aqueous [VO(C4H4O6)(H2O)3] (distorted octahedral, doublet, ligand bound by 1 alcohol O and 1 carboxyl O, protonated at alcohol O and carboxyl O; ligand, in any protonation state: L-tartrate) was studied in ωB97M-V/SMD//B3LYP-D4 with no outer waters, where its orbital energy of the HOMO equals -9.590 eV, its E_LUMO (possibly a diffuse state) equals 0.470 eV, its solvation free energy (continuum model) equals -237.5 kJ mol⁻¹ and its total dipole moment equals 18.28 D.

an adsorbed Co monomer on compressively strained Au(111) (3%, biaxial) was studied in transition-state theory on RPBE with r2SCAN+rVV10's prefactor (remark: not checked against measurements; only a scale, as the barrier is under 3 kT), where its rate constant k_hop(25 °C) per path, easiest direction equals 1.9e+12 s⁻¹, its rate constant k_hop(100 °C) per path, easiest direction equals 2e+12 s⁻¹, its rate constant k_hop(250 °C) per path, easiest direction equals 2.1e+12 s⁻¹ and its rate constant k_hop(400 °C) per path, easiest direction equals 2.2e+12 s⁻¹.

An O atom (bonded to 3 In and 1 Zn at 2.12 to 2.20 Å) in amorphous indium gallium zinc oxide with an atomic ratio of In:Ga:Zn = 5:1:6 (defect-free, melt-quenched sample 5) was studied in r2SCAN with semicore states (remark: such values missed their lab check; a learned potential made the glass), where its ¹⁷O quadrupole coupling C_Q (eQV_zz/h) equals 4.09 MHz.

The etch step (*O)3SiF + CH3F(g) → (*O)2SiF2 + *OCH3 (CH3F breaking the Si-O back bond) on amorphous SiO2 with 4.1 F per nm² (at the Si that starts bonded to F at 1.56, O at 1.61, O at 1.62 and O at 1.64 Å, whose 1.61 Å bond breaks, 1.45 nm² cell) was studied in transition-state theory on HSE06-D3(BJ)//r2SCAN+rVV10 with a CCSD(T) cluster correction (remark: r2SCAN+rVV10 missed its lab check on barriers; one patch of a glass that a learned potential made; one site of one small amorphous model; other bonds change too; the surface is metastable, as it has a lower form), where its log10(r/s⁻¹) for barrier crossing per vacant site from the gas at 1 Torr and 25 °C equals -42.5, its log10(r/s⁻¹) for barrier crossing per vacant site from the gas at 1 Torr and 250 °C equals -23.3, its log10(r/s⁻¹) for barrier crossing per vacant site from the gas at 1 Torr and 600 °C equals -12.9, its base-10 logarithm of the first-order rate constant in s⁻¹ for reaction of the adsorbed reactant at 25 °C equals -36.7, its base-10 logarithm of the first-order rate constant in s⁻¹ for reaction of the adsorbed reactant at 250 °C equals -15.9 and its base-10 logarithm of the first-order rate constant in s⁻¹ for reaction of the adsorbed reactant at 600 °C equals -4.7.

Ge on Si's site next to interstitial Fe in diamond cubic Si (space group Fd-3m) (net spin 3 μB at charge +1 and 2 μB at charge 0) was studied in HISS (remark: the pair isn't bound at some charges; such values missed their lab check), where its free-to-bound emission linewidth at 0 K (hole capture in charge state 0) equals 0.15 eV.

An N atom (in C9H24HfN3; bonded to 2 C and Hf, and to Al of the surface; one of 2 alike) of reacted Hf(NEtMe)4 (split into C9H24HfN3 (on Al and N) and C3H8N (on Al)) on clean AlN(10-10) surface (surface concentration Γ = 0.59 nm⁻²) was studied in PBEsol ΔSCF on r2SCAN+rVV10 geometries (remark: not checked against measurements; other products may be lower), where its N 1s BE shift with respect to N attached to 2 C and one Hf in gas-phase tetrakis(ethylmethylamino)hafnium equals 0.76 eV.

N_{i} in bixbyite In2O3 (charge +2, spin 1/2, about C1 symmetry, nucleus: In with 6 O at 2.10 to 2.27 Å, 2.85 Å from the atom with the most spin) was studied in HSE (remark: the isotropic part lacks core polarization), where its A_iso(¹¹⁵In) equals 65.0 MHz and its axial component of the ¹¹⁵In hyperfine tensor, (A∥ − a_iso)/2 equals 2.64 MHz.

a Ge vacancy near the interface of pseudomorphic Ge on Si(001) (2.2 Å into the Ge from interface 1, at a site bonded to 4 Ge) was studied in HISS (remark: one site in one model; the same calculation in HSE06 missed its lab check), where its disproportionation energy U_eff for 2 D^q → D^(q+1) + D^(q−1), q = -1 equals 0.34 eV.

Within r²SCAN, an O vacancy in amorphous In-Sn oxide (In:Sn = 5:1) (Fermi level at the conduction band minimum, against ½O2) (remark: a learned potential made the glass; not checked against measurements) is found to have a standard deviation of the site-dependent formation energy for the charge state q = +2 of 0.66 eV.

Within RPBE on r2SCAN geometries, one impact of a neutral 15 eV Ar atom on rearranged form of amorphous Si3N4 with F and NH (incident along the normal, aimed at a point 0.1 Å from the middle of the widest gap between the top atoms, on a line that passes 0.24 Å from H 1.7 Å below the top and 0.37 Å from N 2.5 Å below the top, slab at 0 K, at the moment of the greatest force on the projectile) (remark: not checked against measurements; one trajectory, not a mean; a learned potential made the glass) is found to have a potential energy with respect to the substrate at rest and the projectile at infinite separation of 5.75 eV.

Within CCSD(T)//ωB97X-D3(BJ), gaseous PMe2(OiPr) (name: isopropoxydimethylphosphine) (remark: not checked against measurements) is found to have a vertical ionisation energy (VIE) of 8.55 eV and an adiabatic ionization energy of 7.62 eV.

Within rev-vdW-DF2, AlH(CH3)2 adsorbed on Al-terminated RuAl(100) precovered with 1.9 chd per nm² (1.61 nm² cell, chd: 1,3-cyclohexadiene) is found to have a net Bader charge of the adsorbate of -0.33 e, a ΔWF on adsorption of 0.05 eV and a maximum harmonic vibrational wavenumber of the adsorbate of 2991 cm-1.

A surface Hf atom (bonded to 6 O, and to N of the adsorbate; 0.8 Å below the adsorbate-free surface's top heavy atom; one of 2 alike) beside intact adsorbed Ta(NMe2)5 on bare, unpassivated (-111) surface of the monoclinic polymorph of HfO2 (surface concentration Γ = 0.76 nm⁻²) was studied in r2SCAN on r2SCAN+rVV10 geometries (remark: partly dissociated, with a bond stretched by over 18%), where its initial-state Bader charge of Hf (no core hole) equals 2.65 e, its Hf Bader charge (core-hole state, incl. hole charge) equals 2.77 e and its peak-to-peak variation of the initial-state hafnium 4f7/2 shift among like atoms equals 0.05 eV.

Within HSE, Rh_{Ga} in monoclinic InGaZnO4 (space group P2/m) (Ga and Zn ordered in rows, charge 0, spin 1, about Cs symmetry, nucleus: Rh with 5 O at 2.01 to 2.05 Å, part of the defect and with the most spin) (remark: transition-metal guests' couplings missed their lab check; the orbital term is left out, and may be large) is found to have an isotropic ¹⁰³Rh hyperfine coupling a of 55.8 MHz and an anisotropic ¹⁰³Rh hyperfine constant b (A∥ = a + 2b) of 24.2 MHz.

Within PBE0-D3(BJ)/SMD//B3LYP-D4, Si–N bond cleavage in SiF3-N(CH3)SiH3 (a cluster model of SiCN) by F⁻ in aqueous solution (3 added explicit waters, c(etchant) = 1 mol/L, along the associative path) (remark: this method missed its lab check; the change with temperature is unreliable; ωB97M-V's Si-N barriers are far below those from measured etch rates) is found to have a log10 of the pseudo-first-order Eyring rate constant per bond in s⁻¹ at 80 °C and 1 mol/L etchant of 5.7.

Within r2SCAN-D4/SMD//B3LYP-D4, the aqueous cleavage of the Si-O bond of Si(OH)F2-OSi(OH)3 (a cluster model of SiO2) by HF with HCl (3 further explicit waters, etchant at 1 mol/L, its parts already together, associative path) (remark: this method missed its lab check) is found to have a ΔG of the product complex vs. separated reactants (25 °C) of 12.4 kJ mol⁻¹.

Within G0W0@ωB97X-D3(BJ)//ωB97X-D3(BJ), gaseous Ga(SH) (name: (sulfanyl)gallium) is found to have a negative of the energy of occupied level 1 relative to vacuum, counted from the highest, degenerate levels grouped of 8.8 eV.

A nearest-neighbor C_{O}–C_{O} pair in sapphire (Al2O3) (charge -1, spin 1/2, about C1 symmetry, nucleus: Al with 5 O at 1.85 to 2.05 Å and 1 C at 1.94 Å, 1.94 Å from the atom with the most spin) was studied in DD-PBE0 on HSE06 geometries, where its aluminum-27 nuclear quadrupole coupling eQV_zz/h equals -14.3 MHz and its Voronoi atomic spin population ρ equals 0.007 electrons.

Within r²SCAN, an In atom (bonded to 6 O; 3.71 Å from the defect) at interstitial H (charge -1; as H on metal; nearest metals Ga at 1.7 Å, In at 1.9 Å, Ga at 2.8 Å, Ga at 3.0 Å and Ga at 3.0 Å) in amorphous In-Ga-Zn oxide (In:Ga:Zn = 2:3:1) (remark: such values missed their lab check, which had only other elements; a learned potential made the glass; usually not the lowest form at this charge) is found to have a C_Q(¹¹⁵In) of -168 MHz and a quadrupolar asymmetry of 0.24.

cubic Al3Sc (space group Pm-3m) (L1_2, 8 GPa constant pressure, tensile load along [100], other stress components relaxed, stress and strain referenced to the state under pressure) was studied in r²SCAN, where its σ_true at 15% tensile strain equals 21.3 GPa.

An ordered monolayer of the amine C4H11N (R-NH2 → RNH2*, R = butyl) on bare Ir(111) (3.93 molecules per nm², 1 per cell) was studied in r2SCAN+rVV10 on rev-vdW-DF2 geometries (remark: not checked against measurements; a thicker slab probably binds a little more strongly), where its energy change per molecule on reaction of the gas with the uncoated surface (negative if energy is released) equals -1.57 eV.

Within ωB97X-D3(BJ), the product complex of the gas-phase I/acac exchange between Co(acac)2 and SiH2I2, giving Co(acac)I + SiH2IOC(CH3)(CHC(CH3)(O)) (quartet; acac: acetylacetonate) is found to have a distance between the Co and O atoms whose bond is broken in the reaction of 3.35 Å, a bond order (Mayer) of the Co–O bond broken on going from reactants to products of 0.00, a distance between the Si and I atoms whose bond is broken in the reaction of 3.78 Å, a bond order (Mayer) of the Si–I bond broken on going from reactants to products of 0.06, a d(Co–I) for the bond formed by the reaction of 2.56 Å and a MBO(Co–I) for the bond formed during the reaction of 0.78.

the reaction Al(EtCp)(CH3)2* → Al(CH3)2* + (EtCp)* on Al-terminated NiAl(100) was studied in r2SCAN+rVV10//rev-vdW-DF2 (remark: the same calculation in rev-vdW-DF2 missed its lab check; an adsorbate's ring lies on the surface, and has nearly left its metal; no saddle, as the path falls straight to the products), where its barrier along the proposed path, relative to the adsorbed reactant equals 0.09 eV.

Within optB88-vdW//rev-vdW-DF2, the reaction CH3CH2I* → CH3CHI* + H* on Mo(110) precovered with 5.3 Br per nm² (1.12 nm² cell) (remark: the same calculation in rev-vdW-DF2 missed its lab check on clean surfaces' barriers; an adsorbed state may be short-lived; the layer rearranges into a higher form than its reference, and a lower one may exist; the path may rise further; only an estimate, as no saddle converged; further bonds break past the saddle; the top lies below the separated reactants or products) is found to have a reverse Ea relative to isolated adsorbed products of -1.86 eV.